| Formula | Case | Theory | Remark | Result |
|---|---|---|---|---|
| 4H-SiC | F_C, 4H polytype, charge +1, on the C site with 4 Si at 1.89 Å | DFT (r2SCAN) | - | Bader charge of Si (mean over 2 atoms 1.8 Å from the defect's centre) 2.79 e; Bader charge of Si (mean over 2 atoms 2.6 Å from the defect's centre) 2.05 e; Bader charge of C (mean over 4 atoms 2.6 Å from the defect's centre) -2.75 e; Bader charge of Si (mean over 2 atoms 2.9 Å from the defect's centre) 2.74 e; Bader charge of C (mean over 3 atoms 3.1 Å from the defect's centre) -2.69 e; Bader charge of C (one atom 3.2 Å from the defect's centre) -2.71 e |
| β-Si3N4(0001) with 6.0 NH2 and 6.0 NH per nm² | Si atom (in Cl2Si; bonded to 2 Cl, and to N and Si of the surface) of reacted SiCl2 (turned into Cl2H2NSi (with NH2 from the slab, on Si)), coverage 0.67 per nm² | r2SCAN on r2SCAN+rVV10 geometries | other products may be lower | Bader charge of Si (ground state) 1.80 e; Bader charge of Si (with the core hole, counting its charge) 1.47 e; adsorbate's gain of Bader electrons with the core hole (which overstates the charge transfer) 0.69 |
| Si(100)-(2×1) with the dangling bond of every dimer atom saturated by one H | surface Si atom (bonded to 3 Si, and to N of the adsorbate; level with the adsorbate-free surface's top heavy atom) beside the adsorbed product of the step Si-H* + HfCp(NMe2)3 → Si-NMe2* + HfH(C5H5)(NMe2)2, coverage 0.85 per nm² | r2SCAN on r2SCAN+rVV10 geometries | the product may have lower forms | Bader charge of Si (ground state) 0.91 e; Bader charge of Si (with the core hole, counting its charge) -0.27 e |
| a-SiO₂ with OH coverage of 4.1 nm⁻² | surface Si atom (bonded to 4 O, and to O of the adsorbate; 1.4 Å below the adsorbate-free surface's top heavy atom) beside intact adsorbed Ti(OMe)4, coverage 0.69 per nm² | r2SCAN on r2SCAN+rVV10 geometries | one small patch, and a learned potential made the glass; the surface is metastable, as it has a lower form | Bader charge of Si (ground state) 3.24 e; Bader charge of Si (with the core hole, counting its charge) 3.42 e |
| bare CoSi2(111), ending in a Si-Co-Si trilayer | surface Si atom (bonded to 3 Co and 3 Si, and to F of the adsorbate; 0.1 Å below the adsorbate-free surface's top heavy atom; one of 2 alike) beside reacted NF3 (split into N (on Co and Si) and 3 × F (on Si)), coverage 0.91 per nm² | r2SCAN on r2SCAN+rVV10 geometries | other products may be lower | Bader charge of Si (ground state) 1.18 e; Bader charge of Si (with the core hole, counting its charge) 0.41 e |